Computed values

Li5NBr2 (space group Immm), (010)-oriented surface, 12.0 Å thick film by GGA-PBEsol -> nearest-neighbor distance averaged over all atoms 2.049 Å, film thickness (nucleus to nucleus) 10.80 Å, smallest interatomic separation 1.850 Å
Mn2GeSe4 (space group I-42m), (101) surface, 10.1 Å film by HSE06 (remark: not the ground state; doubtful: this k-mesh is coarse for a metal) -> CBM depth below vacuum 4.33 eV
TlBeBr3 (space group C2/m) by r²SCAN+rVV10 -> volume per atom 28.1 Å3/atom
Al4HfZr2C6 (space group R-3m), neutral Al-on-Hf antisite, 52-atom cell by r²SCAN+SOC -> electronic density of states near the Fermi level (within about 0.4 eV) 0.175 states/eV per atom
Sc2N (space group P6_3mc), (11-20)-oriented surface, 9.6 Å thick film by GGA-PBEsol -> vacuum work function 3.05 eV
Co5WTi5Ta (space group Imm2) by GGA-PBEsol -> volume per atom 13.3 Å3/atom
GaCo6MgC2 (space group Fm-3m), neutral cobalt-on-magnesium antisite defect, supercell of 40 atoms by v2-sregTM (remark: doubtful) -> total spin moment per cell 25.07 μ_B
GaNa3I4 (space group I4/mmm), neutral sodium-on-gallium antisite defect, supercell of 32 atoms by DD-RSH-CAM -> computed max. energy gap near E_F 3.400 eV, computed HOMO-LUMO energy gap ΔE_HL 3.400 eV
V2Ti, thin (10-10)-oriented layer, approx. thickness 13 Å, Zn instead of the outermost V by HSE06 -> vacuum work function 3.97 eV
Ca2Ag (space group I4/mcm), (101) surface, 12.2 Å film by GGA-PBEsol (remark: doubtful) -> electronic density of states near the Fermi level (within about 0.2 eV) 0.782 states/eV per atom
ZnHf2N (space group R-3m) by MACE-MPA-0 (machine-learned potential) -> E_f -1.02 eV per atom
NiRu5 (space group R32), copper on the nickel site, substituted fraction x = 1/4 by r²SCAN -> ΔE_sub 0.46 eV
VPt14Ni (space group P4/mmm), neutral Pt vacancy (site 4 of 5), 32-atom cell by r²SCAN (remark: doubtful) -> electronic density of states near the Fermi level (within about 0.4 eV) 1.074 states/eV per atom, total spin moment per cell 4.071 μ_B
In2AsSb (space group I-42d), (110) surface, 11.2 Å film by r²SCAN+SOC (remark: doubtful: it includes the strain energy of another functional's geometry) -> specific surface energy 0.51 J m-2
Al3VZr2 (space group R-3m), silicon on the aluminum site, substituted fraction x = 1/12 by r²SCAN -> unit-cell edge length a 5.297 Å, unit-cell parameter c 12.91 Å, doped-site bond distance d_avg, averaged over the 6 nearest neighbours 2.612 Å, relative change in volume per atom -1.015 %
AlGa2Sr2 (space group C2/m) by GGA-PBEsol -> electronic density of states near the Fermi level (within about 0.4 eV) 0.525 states/eV per atom